Simulation summary

monoclinic Ni4SiGe3 in Pm; PBE; enthalpy of formation -0.35 eV/atom
trigonal WVS2Te2 in P3m1; LDA; V/N 19.9 A^3/atom
InGaS2, free-standing 2D crystal, double layer, interlayer rotation 180°, S at the In top site; HSE06@PBE (remark: doubtful); CBM depth below vacuum 4.57 eV
InAl3As2P2 in Amm2, 3 + 3 superlattice; r2SCAN; density 3.697 g/cm³; average nearest-neighbor distance 2.427 angstrom; lattice constant a 4.020 angstrom; b 8.032 angstrom; lattice parameter c 34.02 angstrom; average distance d_avg from As to the 4 nearest atoms 2.489 angstrom
orthorhombic NaAgCl2 in Pmmm, periodic 3/3 multilayer; PBEsol; density 3.985 g/cm³; average nearest-neighbor distance 2.735 angstrom; lattice constant a 3.942 angstrom; b 5.524 angstrom; lattice parameter c 11.58 angstrom; average distance d_avg from Na to the 6 nearest atoms 2.784 angstrom
TiSe2, free-standing 2D crystal, 180°-twisted bilayer with Se directly above non-interfacial Se; rev-vdW-DF2; computed energy band gap 0.00 eV
InGaTe2, free-standing 2D crystal, bilayer, 180° twist, Te above a hollow site; SCAN (remark: doubtful); CBM depth below vacuum 4.27 eV
orthorhombic In4N2SbAs in Pmm2, periodic 2/2 multilayer; PBEsol; V/N 22.3 A^3/atom